Simulation summary

1. CHCHCCH adsorbed on Ru(10-11): optB88-vdW//rev-vdW-DF2 (remark: the same calculation in rev-vdW-DF2 missed its lab check) ΔE_f [CH4(g)/H2(g) reference] 3.09 eV
2. otherwise H-covered Si(001)-2×1, reaction PH3(g) → PH2* + H* (dissociative adsorption; PH2 goes to the Si atom and H to the Ge atom) at the two atoms of one dimer (bare Si and bare Ge), 2.36 nm² cell: transition-state theory on RPBE//r2SCAN+rVV10 (remark: r2SCAN+rVV10 missed its lab check on barriers) log rate (base 10, s⁻¹ per free site) with the gas at 1 Torr as the initial state, at 400 °C 1.2, log rate (base 10, s⁻¹ per free site) with the gas at 1 Torr as the initial state, at 600 °C 1.5, log rate (base 10, s⁻¹ per free site) with the gas at 1 Torr as the initial state, at 800 °C 1.7, log rate (base 10, s⁻¹ per free site) with the gas at 1 Torr as the initial state, at 1000 °C 1.9, log10[k(400 °C)/s⁻¹], starting from the adsorbed state 7.6, log10[k(600 °C)/s⁻¹], starting from the adsorbed state 8.7
3. cubic Sc2O3 (space group Ia-3), As on Sc's site, on the 8a site with 6 O neighbours at a mean 2.12 Å: r2SCAN with HSE06 band edges (remark: the host's gap may be too narrow) E(2+/0) - E_VBM 2.93 eV, E_CBM - E(2+/0) 2.77 eV
4. the Σ37 (750)[001] symmetric tilt grain boundary in bcc W: r2SCAN (remark: not checked against measurements) work of separation per unit area 5.37 J/m²